First-principles data

Compound & Space group & System & Theory & Heat of solution of Ir on V's site [eV] & Heat of solution of Ir on V's site at saturation [eV] & Change of volume by one atom of Ir on V's site [Å³] \\
\hline
β-divanadium nitride & #162 & Ir at infinite dilution & DFT (PBEsol) & 2.12 & 2.61 & 2.5 \\